First-principles data

crystal	symmetry	theory	result
La₂C₂I	P3₁21	r²SCAN	spin polarisation of the current, negative for the minority spin 0.0 %; lowest plasma frequency of any direction 0.11 eV; highest plasma frequency of any direction 4.26 eV; resistivity times mean free path 22.5 10⁻¹⁶ Ω m²; resistivity times mean free path, along the best axis 15.0 10⁻¹⁶ Ω m²; root-mean-square Fermi velocity 5.22 10⁵ m/s
Ta₃Bi₂S₆	P6̄2m	r²SCAN	spin polarisation of the current, negative for the minority spin 0.0 %; lowest plasma frequency of any direction 2.54 eV; highest plasma frequency of any direction 2.57 eV; resistivity times mean free path 33.9 10⁻¹⁶ Ω m²; resistivity times mean free path, along the best axis 29.9 10⁻¹⁶ Ω m²; resistivity times mean free path, along the worst axis 46.4 10⁻¹⁶ Ω m²
AlNiSi₂	P3m1	r2SCAN+rVV10	spin polarisation of the current, negative for the minority spin 0.0 %; root-mean-square Fermi velocity 6.41 10⁵ m/s; lowest plasma frequency of any direction 0.15 eV; resistivity times mean free path 19.4 10⁻¹⁶ Ω m²; resistivity times mean free path, along the best axis 13.0 10⁻¹⁶ Ω m²; highest plasma frequency of any direction 5.13 eV
Ta₂HfH₄	I4₁/a	r2SCAN+rVV10	spin polarisation of the current, negative for the minority spin 0.0 %; root-mean-square Fermi velocity 3.94 10⁵ m/s; lowest plasma frequency of any direction 3.24 eV; resistivity times mean free path 14.9 10⁻¹⁶ Ω m²; resistivity times mean free path, along the best axis 13.4 10⁻¹⁶ Ω m²; resistivity times mean free path, along the worst axis 19.3 10⁻¹⁶ Ω m²
NiW₃P₂	P2₁/m	r²SCAN	spin polarisation of the current, negative for the minority spin 0.0 %; lowest plasma frequency of any direction 2.16 eV; highest plasma frequency of any direction 3.88 eV; resistivity times mean free path 15.6 10⁻¹⁶ Ω m²; resistivity times mean free path, along the best axis 10.8 10⁻¹⁶ Ω m²; resistivity times mean free path, along the worst axis 30.5 10⁻¹⁶ Ω m²
RuSc₂Lu	I4̄2m	r²SCAN	spin polarisation of the current, negative for the minority spin -10 %; lowest plasma frequency of any direction 1.48 eV; highest plasma frequency of any direction 1.90 eV; resistivity times mean free path 35.2 10⁻¹⁶ Ω m²; resistivity times mean free path, along the best axis 27.6 10⁻¹⁶ Ω m²; resistivity times mean free path, along the worst axis 40.9 10⁻¹⁶ Ω m²
Zr₃O	R3̄c	r2SCAN+rVV10	spin polarisation of the current, negative for the minority spin 0.0 %; root-mean-square Fermi velocity 3.08 10⁵ m/s; lowest plasma frequency of any direction 1.75 eV; resistivity times mean free path 34.5 10⁻¹⁶ Ω m²; resistivity times mean free path, along the best axis 21.1 10⁻¹⁶ Ω m²; resistivity times mean free path, along the worst axis 50.8 10⁻¹⁶ Ω m²
BaLiGe₂	Pnma	r²SCAN	spin polarisation of the current, negative for the minority spin 0.0 %; lowest plasma frequency of any direction 1.23 eV; highest plasma frequency of any direction 3.41 eV; resistivity times mean free path 32.5 10⁻¹⁶ Ω m²; resistivity times mean free path, along the best axis 15.3 10⁻¹⁶ Ω m²; resistivity times mean free path, along the worst axis 104.0 10⁻¹⁶ Ω m²